{"formula": "Si vacancy (V_Si) near the interface of a coherent Si0.5Ge0.5 film on Si(001)", "case": "0.7 Å deep in the Si from interface 1, site with 1 Ge and 3 Si bonds", "xc": "HISS", "remark": "one site in one model; one charge is only metastable; the defect moves or rebonds away from this site; a nearby site is lower; a lower state of another sort isn't counted; the same calculation in HSE06 missed its lab check", "thermodynamic charge transition level ε(0/-1) referenced to the Si0.5Ge0.5 valence band maximum [eV]": -0.12}
{"formula": "near-interface Si dangling bond with three O back-bonds at SiO2/Si-strained Si0.5Ge0.5(001)", "case": "d_int = 3.2 Å (in a-SiO2, from interface #2)", "xc": "r²SCAN", "remark": "one site in one model; one charge is only metastable; the same calculation in HSE06 missed its lab check", "thermodynamic charge transition level ε(+1/0) referenced to the Si0.5Ge0.5 valence band maximum [eV]": -0.76, "thermodynamic charge transition level ε(0/-1) referenced to the Si0.5Ge0.5 valence band maximum [eV]": 0.74}
{"formula": "H interstitial near the interface between HfO2/SiO2 and Si0.5Ge0.5(001) strained to Si", "case": "6.7 Å into the Si0.5Ge0.5 from interface 1, the upper (001) face of Si0.5Ge0.5 against SiO2, bonded to 1 Ge + 1 Si at charge +1, bonded to 1 Si at charge -1", "xc": "HISS", "remark": "one site in one model; includes a wider rearrangement of the stack; its depth differs with its charge; the same calculation in HSE06 missed its lab check", "thermodynamic charge transition level ε(+1/-1) referenced to the Si0.5Ge0.5 valence band maximum [eV]": 0.50}